Calculated properties

Compound & Symmetry & Functional & Remark & Net magnetic moment [μB per atom] \\
\hline
GaAlSb$_{2}$ (gallium aluminum antimonide) & R3m & r²SCAN & - & 0.00 \\
LiSn2Te3 & R-3m & r²SCAN+rVV10 & - & 0.00 \\
Ba$_{4}$AsTe$_{2}$Br & I4/mmm & r²SCAN+rVV10 & - & 0.00 \\
HfSn$_{2}$O$_{6}$ (hafnium tin oxide) & Pmn2$_{1}$ & HSE06 & - & 0.00 \\
IrSn$_{2}$Ge (iridium tin germanide) & P2$_{1}$/c & r²SCAN & - & 0.00 \\
lithium fluoride & P6$_{3}$/mmc & r²SCAN & - & 0.00 \\
Ca$_{4}$TeS$_{3}$ & P2$_{1}$/m & r²SCAN+rVV10 & - & 0.00 \\
Bi$_{4}$Se$_{5}$S & C2/m & r²SCAN+rVV10 & - & 0.00 \\
NaNb$_{2}$O$_{4}$ (sodium niobium oxide) & Pmmn & r²SCAN & - & 0.00 \\
NbWTe4 & Cm & r²SCAN+rVV10 & - & 0.00 \\
Rb$_{2}$Sn$_{2}$O$_{3}$ (rubidium tin oxide) & I2$_{1}$3 & r²SCAN & - & 0.00 \\
KMo$_{2}$O$_{5}$ (potassium molybdenum oxide) & P$\bar{1}$ & r²SCANh & - & 0.01 \\
TlLa$_{16}$Ir$_{15}$O$_{48}$ (thallium lanthanum iridium oxide) & P$\bar{1}$ & r²SCANh & - & 0.00 \\
W3Mo3Ge2Si10 & Cmmm & r²SCAN & - & 0.00 \\
NaNbSe2 & P63/mmc & r²SCAN+rVV10 & - & 0.00 \\
MnHfMoO7 & P-3 & r²SCAN+U+rVV10 & the magnetic order is undecided & 0.30 \\
NaCa14Ru(O2)16 & I4/mmm & r²SCAN & - & 0.10 \\
TlCu$_{6}$Pd$_{25}$S$_{14}$ (thallium copper palladium sulfide) & Cm & r²SCAN & - & 0.00 \\
intermetallic Fe$_{2}$VAl & P4/mmm & r²SCANh & - & 0.27 \\
Ge$_{11}$Si$_{5}$O$_{32}$ & P$\bar{4}$ & r²SCAN & - & 0.00 \\
thallium gallium ditelluride & C2 & HSE06 & - & 0.00 \\
MnU2N4 & I4/mmm & r²SCAN & the magnetic order is undecided & 0.00 \\
NaBaSr4GeSe5 & Amm2 & r²SCAN & - & 0.00 \\
intermetallic Lu$_{2}$Pd & I4/mmm & r²SCAN & - & 0.00 \\